Calculated properties

Within r2SCAN meta-GGA, SrCaZn₂Sn₂ (P3̄m1) is found to have a volume-specific absorption cross-section σ_abs/V of a small sphere in H₂O (400–700 nm) of 18 μm²/μm³ and a volume-specific absorption cross-section σ_abs/V of a small sphere in H₂O (700–1350 nm) of 2.3 μm²/μm³.
Within r2SCAN meta-GGA, HfZrAl (P6₃/mmc) is found to have a volume-specific absorption cross-section σ_abs/V of a small sphere in H₂O (400–700 nm) of 12 μm²/μm³ and a volume-specific absorption cross-section σ_abs/V of a small sphere in H₂O (700–1350 nm) of 5.4 μm²/μm³.
Within r2SCAN meta-GGA, Pd₅Pt₂Au₅ (C2/m) is found to have a volume-specific absorption cross-section σ_abs/V of a small sphere in H₂O (400–700 nm) of 19 μm²/μm³ and a volume-specific absorption cross-section σ_abs/V of a small sphere in H₂O (700–1350 nm) of 4.0 μm²/μm³.
Within r2SCAN+rVV10, RhBi₄ (P4/nbm) is found to have a volume-specific absorption cross-section σ_abs/V of a small sphere in H₂O (400–700 nm) of 11 μm²/μm³ and a volume-specific absorption cross-section σ_abs/V of a small sphere in H₂O (700–1350 nm) of 4.0 μm²/μm³.
Ca₃Pd₈Ga (R3m) was studied in r2SCAN meta-GGA, where its volume-specific absorption cross-section σ_abs/V of a small sphere in H₂O (400–700 nm) equals 19 μm²/μm³ and its volume-specific absorption cross-section σ_abs/V of a small sphere in H₂O (700–1350 nm) equals 4.5 μm²/μm³.
RhPdB (C2/m) was studied in r2SCAN meta-GGA, where its volume-specific absorption cross-section σ_abs/V of a small sphere in H₂O (400–700 nm) equals 19 μm²/μm³ and its volume-specific absorption cross-section σ_abs/V of a small sphere in H₂O (700–1350 nm) equals 4.5 μm²/μm³.
Sc₄GaC₂Sb (P6̄m2) was studied in r2SCAN meta-GGA, where its volume-specific absorption cross-section σ_abs/V of a small sphere in H₂O (400–700 nm) equals 21 μm²/μm³ and its volume-specific absorption cross-section σ_abs/V of a small sphere in H₂O (700–1350 nm) equals 5.4 μm²/μm³.
YAu₂Ga₃ (C2/m) was studied in r2SCAN meta-GGA, where its volume-specific absorption cross-section σ_abs/V of a small sphere in H₂O (400–700 nm) equals 13 μm²/μm³ and its volume-specific absorption cross-section σ_abs/V of a small sphere in H₂O (700–1350 nm) equals 4.7 μm²/μm³.
Within r2SCAN meta-GGA, ZrFe₄Ir (F4̄3m) is found to have a volume-specific absorption cross-section σ_abs/V of a small sphere in H₂O (400–700 nm) of 13 μm²/μm³ and a volume-specific absorption cross-section σ_abs/V of a small sphere in H₂O (700–1350 nm) of 3.5 μm²/μm³.
Within r2SCAN meta-GGA, NiRh5Pt4 (P4/mmm) is found to have a volume-specific absorption cross-section σ_abs/V of a small sphere in H₂O (400–700 nm) of 8.5 μm²/μm³ and a volume-specific absorption cross-section σ_abs/V of a small sphere in H₂O (700–1350 nm) of 1.6 μm²/μm³.
NbNiAl (I4mm) was studied in r2SCAN meta-GGA, where its volume-specific absorption cross-section σ_abs/V of a small sphere in H₂O (400–700 nm) equals 11 μm²/μm³ and its volume-specific absorption cross-section σ_abs/V of a small sphere in H₂O (700–1350 nm) equals 4.9 μm²/μm³.
Within r2SCAN meta-GGA, Sc3MgC (Pm-3m) is found to have a volume-specific absorption cross-section σ_abs/V of a small sphere in H₂O (400–700 nm) of 14 μm²/μm³ and a volume-specific absorption cross-section σ_abs/V of a small sphere in H₂O (700–1350 nm) of 5.1 μm²/μm³.
Sr₂YScSe₄ (P2/m) was studied in r2SCAN+rVV10, where its volume-specific absorption cross-section σ_abs/V of a small sphere in H₂O (400–700 nm) equals 11 μm²/μm³ and its volume-specific absorption cross-section σ_abs/V of a small sphere in H₂O (700–1350 nm) equals 28 μm²/μm³.
Within r2SCAN meta-GGA, Ca₄In₃Ge (Pmm2) is found to have a volume-specific absorption cross-section σ_abs/V of a small sphere in H₂O (400–700 nm) of 22 μm²/μm³ and a volume-specific absorption cross-section σ_abs/V of a small sphere in H₂O (700–1350 nm) of 6.2 μm²/μm³.
ScMg₂In (Amm2) was studied in r2SCAN meta-GGA, where its volume-specific absorption cross-section σ_abs/V of a small sphere in H₂O (400–700 nm) equals 16 μm²/μm³ and its volume-specific absorption cross-section σ_abs/V of a small sphere in H₂O (700–1350 nm) equals 4.7 μm²/μm³.
La₃Mg (Pm3̄m) was studied in r2SCAN meta-GGA, where its volume-specific absorption cross-section σ_abs/V of a small sphere in H₂O (400–700 nm) equals 18 μm²/μm³ and its volume-specific absorption cross-section σ_abs/V of a small sphere in H₂O (700–1350 nm) equals 3.6 μm²/μm³.
Within r2SCAN meta-GGA, Hf₄AlP (P4/mcc) is found to have a volume-specific absorption cross-section σ_abs/V of a small sphere in H₂O (400–700 nm) of 15 μm²/μm³ and a volume-specific absorption cross-section σ_abs/V of a small sphere in H₂O (700–1350 nm) of 4.9 μm²/μm³.
Within r2SCAN meta-GGA, CaPt₂Au₃ (P6/mmm) is found to have a volume-specific absorption cross-section σ_abs/V of a small sphere in H₂O (400–700 nm) of 20 μm²/μm³ and a volume-specific absorption cross-section σ_abs/V of a small sphere in H₂O (700–1350 nm) of 5.8 μm²/μm³.
Within r2SCAN meta-GGA, Cu₂Au₈Zn₃ (Cmmm) is found to have a volume-specific absorption cross-section σ_abs/V of a small sphere in H₂O (400–700 nm) of 22 μm²/μm³ and a volume-specific absorption cross-section σ_abs/V of a small sphere in H₂O (700–1350 nm) of 2.0 μm²/μm³.
La₂MgIr₂Al (Ibam) was studied in r2SCAN meta-GGA, where its volume-specific absorption cross-section σ_abs/V of a small sphere in H₂O (400–700 nm) equals 15 μm²/μm³ and its volume-specific absorption cross-section σ_abs/V of a small sphere in H₂O (700–1350 nm) equals 4.8 μm²/μm³.
HfPd5Cu2 (I4/mmm) was studied in r2SCAN meta-GGA, where its volume-specific absorption cross-section σ_abs/V of a small sphere in H₂O (400–700 nm) equals 12 μm²/μm³ and its volume-specific absorption cross-section σ_abs/V of a small sphere in H₂O (700–1350 nm) equals 3.2 μm²/μm³.
Within r2SCAN meta-GGA, Au6GaGe2 (C2/m) is found to have a volume-specific absorption cross-section σ_abs/V of a small sphere in H₂O (400–700 nm) of 16 μm²/μm³ and a volume-specific absorption cross-section σ_abs/V of a small sphere in H₂O (700–1350 nm) of 2.8 μm²/μm³.
La₂MgCu₄Si₃ (P4̄m2) was studied in r2SCAN meta-GGA, where its volume-specific absorption cross-section σ_abs/V of a small sphere in H₂O (400–700 nm) equals 16 μm²/μm³ and its volume-specific absorption cross-section σ_abs/V of a small sphere in H₂O (700–1350 nm) equals 7.3 μm²/μm³.
Within r2SCAN meta-GGA, CaLaPd8B2 (P6/mmm) is found to have a volume-specific absorption cross-section σ_abs/V of a small sphere in H₂O (400–700 nm) of 17 μm²/μm³ and a volume-specific absorption cross-section σ_abs/V of a small sphere in H₂O (700–1350 nm) of 6.3 μm²/μm³.
VW₈ (I4/mmm) was studied in r2SCAN meta-GGA, where its volume-specific absorption cross-section σ_abs/V of a small sphere in H₂O (400–700 nm) equals 11 μm²/μm³ and its volume-specific absorption cross-section σ_abs/V of a small sphere in H₂O (700–1350 nm) equals 4.5 μm²/μm³.
WRu₂Pt₄ (C2/m) was studied in r2SCAN meta-GGA, where its volume-specific absorption cross-section σ_abs/V of a small sphere in H₂O (400–700 nm) equals 8.5 μm²/μm³ and its volume-specific absorption cross-section σ_abs/V of a small sphere in H₂O (700–1350 nm) equals 2.3 μm²/μm³.
LaY2ZrO (P4/mmm) was studied in r2SCAN meta-GGA, where its volume-specific absorption cross-section σ_abs/V of a small sphere in H₂O (400–700 nm) equals 20 μm²/μm³ and its volume-specific absorption cross-section σ_abs/V of a small sphere in H₂O (700–1350 nm) equals 5.0 μm²/μm³.
Within r2SCAN meta-GGA, CaPtGa₃ (I4mm) is found to have a volume-specific absorption cross-section σ_abs/V of a small sphere in H₂O (400–700 nm) of 22 μm²/μm³ and a volume-specific absorption cross-section σ_abs/V of a small sphere in H₂O (700–1350 nm) of 4.0 μm²/μm³.
C49 hafnium digermanide was studied in r2SCAN meta-GGA, where its volume-specific absorption cross-section σ_abs/V of a small sphere in H₂O (400–700 nm) equals 10 μm²/μm³ and its volume-specific absorption cross-section σ_abs/V of a small sphere in H₂O (700–1350 nm) equals 3.6 μm²/μm³.
Sr2RhN (P4/mmm) was studied in r2SCAN+rVV10, where its volume-specific absorption cross-section σ_abs/V of a small sphere in H₂O (400–700 nm) equals 38 μm²/μm³ and its volume-specific absorption cross-section σ_abs/V of a small sphere in H₂O (700–1350 nm) equals 7.7 μm²/μm³.
LaPt (Cmcm) was studied in r2SCAN meta-GGA, where its volume-specific absorption cross-section σ_abs/V of a small sphere in H₂O (400–700 nm) equals 14 μm²/μm³ and its volume-specific absorption cross-section σ_abs/V of a small sphere in H₂O (700–1350 nm) equals 11 μm²/μm³.
BaAsTeO6 (P312) was studied in r2SCAN meta-GGA, where its volume-specific absorption cross-section σ_abs/V of a small sphere in H₂O (400–700 nm) equals 1.3 μm²/μm³ and its volume-specific absorption cross-section σ_abs/V of a small sphere in H₂O (700–1350 nm) equals 0.24 μm²/μm³.